We ran DFT-HSE06 on NbO6Ta2W (space group R3, rhombohedral) and found that its volume is 11.2 Å³/atom.